Calculated properties

crystal	system	method	remark	result
V_O–Cl complex near the Si(001)/HfSiO$_{4}$ interface	a-HfSiO$_{4}$, 0.4 Å from interface 1 = upper Si(001) surface in contact with HfSiO$_{4}$	HSE06	one site in one model; not checked against measurements	passivation reaction energy (negative if exothermic) exchanging atoms with Cl2 molecules (Fermi level at mid-gap of Si) -1.21 eV; passivation reaction energy (negative if exothermic) from HCl, releasing 1/2 H2 (Fermi level at mid-gap of Si) -0.23 eV
V_N–Cl complex near the Si(001)/Si$_{2}$N$_{2}$O interface	0.2 angstroms inside the silicon from interface 1	HSE06	one site in one model; the defect moves or rebonds away from this site; not checked against measurements	passivation reaction energy (negative if exothermic) exchanging atoms with Cl2 molecules (Fermi level at mid-gap of Si) -0.67 eV; passivation reaction energy (negative if exothermic) from HCl, releasing 1/2 H2 (Fermi level at mid-gap of Si) 0.31 eV
an O vacancy with added Cl near the interface of amorphous SiO2 on β-Ga2O3(-201)	1.0 Å into the β-Ga2O3 from interface 1	HISS	one site in one model; not checked against measurements	passivation reaction energy (negative if exothermic) exchanging atoms with Cl2 molecules (Fermi level at mid-gap of β-Ga2O3) -1.17 eV; passivation reaction energy (negative if exothermic) from HCl, releasing 1/2 H2 (Fermi level at mid-gap of β-Ga2O3) -0.15 eV
a C dangling bond (backed by three Si, a C adatom over a second-layer C) with added Cl near the interface of SiO2 on the polar faces of 4H-SiC	0.4 Å into the amorphous SiO2 from interface 1, the Si face, (0001), of 4H-SiC against SiO2	HISS	one site in one model; the site was built around H, so may be tight; a lower structure may be missing; not checked against measurements	passivation reaction energy (negative if exothermic) exchanging atoms with Cl2 molecules (Fermi level at mid-gap of 4H-SiC) -0.64 eV; passivation reaction energy (negative if exothermic) from HCl, releasing 1/2 H2 (Fermi level at mid-gap of 4H-SiC) 0.38 eV
Ge dangling bond (backed by two Ge and one Si) with added Cl near the interface of SiO2 on relaxed Si0.25Ge0.75(001)	distance from interface 2 into the Si$_{0.25}$Ge$_{0.75}$: 0.5 Å	r2SCAN	one site in one model; the site was built around H, so may be tight; a lower structure may be missing; not checked against measurements	passivation reaction energy (negative if exothermic) exchanging atoms with Cl2 molecules (Fermi level at mid-gap of Si0.25Ge0.75) -2.08 eV; passivation reaction energy (negative if exothermic) from HCl, releasing 1/2 H2 (Fermi level at mid-gap of Si0.25Ge0.75) -1.11 eV
2 added Cl at a regular Si-Si bond near the nitridated SiO$_{2}$/Si(001) interface	1.2 angstroms inside the silicon from interface 1	r2SCAN	one site in one model; the defect moves or rebonds away from this site; not checked against measurements	passivation reaction energy (negative if exothermic) exchanging atoms with Cl2 molecules (Fermi level at mid-gap of Si) -1.04 eV; passivation reaction energy (negative if exothermic) from 2 HCl, releasing H2 (Fermi level at mid-gap of Si) 0.89 eV